compound, symmetry, system, functional, remark, me* [m_e], measured
Li1 Se2 V1, #160, "(0001) biaxial strain, ε = +1.5%", M11-L, doubtful: the gap is so narrow that the bands may be inverted, 0.71, -
BeHg3S4, P-43m, +1.2% biaxial strain in the (001) plane, vdW-DF3-opt1, doubtful: the gap is so narrow that the bands may be inverted, 0.06, -
Cr1 Li1 Na1 O4, #82, -, r²SCAN, -, 7.65, -
magnesium dicarbide (MgC2), #136, "ε_biax = +3% in the (100) plane, all other strains zero", r²SCAN, -, 0.45, -
C28H32CdO9, #5, -, r²SCAN+rVV10, -, 3.16, -
Se1 Te7 W4, #156, -, rSCAN, -, 0.48, -
Ge3 O8 Pb1, #12, under uniaxial strain of -0.8% in the [010] direction, BLYP, doubtful: the gap is so narrow that the bands may be inverted, 0.16, -
Cs2NiF6, Fm-3m, -, PBEsol, -, 4.42, -
tetragonal rutile tin(IV) oxide, -, -, TASK, -, 0.25, electron mass = 0.3 m_e (density-of-states)
AgAlSiTe4, I-4, -, LDA, -, 0.49, -
Au1 Ca2 La1 Se4, #65, -, r²SCAN, -, 0.26, -
C15H10O2, #2, -, r²SCAN+D3(BJ), doubtful: the cell isn't fully relaxed, 3.49, -